DFT results

* Br6 Cs1 Mg1 Sb1 (space group P312), at p = 1.5 GPa: r2SCAN+D3(BJ) (remark: without LO-TO splitting) top optical phonon 261 cm-1
* Fr2AuCl5 (space group P4/mmm), on the lattice of Fr2CuCl5: GGA-PBEsol (remark: without LO-TO splitting) top optical phonon 295 cm-1
* CsLiCdS2 (space group I-4m2): DSH calculated smallest direct gap 3.950 eV
* Ga1 Ni1 Sn1 (space group F4̄3m): LDA bulk modulus 117 GPa
* Cs2AuScH6 (space group Cm): PET-OMat-S (machine-learned potential) (remark: without LO-TO splitting) top optical phonon 1913 cm-1
* Au1 Ba2 Na1 O4 (space group P4/mmm): GGA-PBEsol mean electron mass 0.72 m_e
* Ag2 S4 Sn1 Zn1 (space group I4̄2m), (001) biaxial strain, ε = +1%: evGW@r2SCAN calculated smallest direct gap 1.393 eV
* Nb2 Re1 S8 Zr1 (space group P3m1): rVV10 (remark: without LO-TO splitting) top optical phonon 380 cm-1